crystal & symmetry & method & remark & energy of mixing ΔE$_{mix}$ (reference states: Ag$_{2}$NiAu and Ag$_{2}$RhAu, both in space group P4/mmm) [meV/atom] \\
\hline
Ag6NiRh2Au3 & Cmmm & LDA & doubtful: it includes the strain energy of another functional's geometry & 11.60 \\